DFT results

Calculations on a sheet of W3S4Se2 (-1.2% biaxial strain in its plane) with GLLB-SC yield an average electron effective mass of 0.33 mₑ.
Calculations on Ge7Si3 (R3m) with DFT-PBEsol (remark: doubtful) yield an average electron effective mass of 0.04 mₑ.
Calculations on tetragonal LuBiGa2O6 (P4/mmm) with DFT-PBEsol yield an average electron effective mass of 0.32 mₑ.
With DFT-PBE, we obtain for monoclinic InScAl2O6 (P21/c) an average electron effective mass of 0.36 mₑ.
With DFT-PBEsol, we obtain for a sheet of WSSe (+3% uniaxial strain in its plane, at right angles to a shortest lattice vector, other dimensions held) an average electron effective mass of 0.33 mₑ.
Calculations on monoclinic ZrS2 (P21/c) ((010) in-plane biaxial strain of +1.6%, no out-of-plane cell relaxation) with DFT-PBEsol yield an average electron effective mass of 0.57 mₑ.
Calculations on orthorhombic ordered Si0.5Sn0.5O2 (Cmmm) with DFT-PBE yield an average electron effective mass of 0.25 mₑ.
Calculations on monoclinic Zr2TiGeO8 (Cm) (P = 10 GPa) with DFT-r2SCAN yield an average electron effective mass of 2.20 mₑ.
With RPBE, we obtain for a free-standing 2D crystal of GaSe (at the lattice parameters of GaS) an average electron effective mass of 0.64 mₑ.
With DFT-PBE, we obtain for monoclinic ZrTiGe4O12 (C2) (+1.2% shear deformation between [001] and [010]) (remark: doubtful) an average electron effective mass of 1.73 mₑ.
Calculations on h-BN (P63/mmc) ((0001) in-plane biaxial strain of -1.5%) with r²SCAN+rVV10 yield an average electron effective mass of 0.54 mₑ.
Calculations on orthorhombic Ga2AlP2Sb (Imm2) ((001) in-plane biaxial strain of -2.25%) with revPBE (remark: doubtful) yield an average electron effective mass of 0.34 mₑ.